Ge3SeTe2 (Immm, #71) by PET-OMat-S (machine-learned potential) => lowest optical phonon at the zone centre (negative if imaginary) -108.2 cm⁻¹
Ga4P3As (P3m1, #156) by DFT (PBEsol) => lowest optical phonon at the zone centre (negative if imaginary) 54.67 cm⁻¹, mean lattice thermal conductivity at 300 K 43.46 W/(m K), lattice thermal conductivity across the c axis at 300 K 47.40 W/(m K), lattice thermal conductivity along the c axis at 300 K 35.57 W/(m K), mean lattice thermal conductivity at 300 K with a single isotope of each element 45.16 W/(m K)
Li2TlPO4 (I-42m, #121) by DFT (r2SCAN) => lowest optical phonon at the zone centre (negative if imaginary) 52.94 cm⁻¹
alpha-lead monoxide, (110)-plane biaxial strain: +1.5% by r2SCAN+rVV10 => lowest optical phonon at the zone centre (negative if imaginary) 82.90 cm⁻¹
Sr3TaVO8 (R3m) by hybrid DFT (HSE06) => lowest optical phonon at the zone centre (negative if imaginary) -130.5 cm⁻¹
silver tetraiodozincate (I-4, #82) by DFT (LDA) => lowest optical phonon at the zone centre (negative if imaginary) 33.41 cm⁻¹
Ga5As4Sb (R3m, #160), external pressure of 1.5 GPa by DFT (PBEsol) => lowest optical phonon at the zone centre (negative if imaginary) 36.54 cm⁻¹
Mg2Pb2Se3Te (Cm, #8) by PET-OMAD-S (machine-learned potential) => lowest optical phonon at the zone centre (negative if imaginary) 48.12 cm⁻¹